1. Cl6Na2Ru (space group R-3, rhombohedral): PBEsol (remark: doubtful: it includes the strain energy of another functional's geometry) formation energy -1.13 eV/atom
2. WC-type zirconium monotelluride, +0.75% uniaxial strain along [11-20]: LAK density of states within about 0.2 eV of the Fermi level 0.146 states/eV per atom, energy relative to the unstrained cell 0.332 meV/atom, uniaxial stress, positive in tension 0.631 GPa
3. LaHBrI (space group R3m), at 2 GPa: SevenNet-l3i5+D3(BJ) (machine-learned potential) lowest optical phonon at the zone centre (negative if imaginary) 75.80 cm⁻¹
4. BaSb2Sr2 (space group P-3m1, trigonal): LDA computed band gap 0.25 eV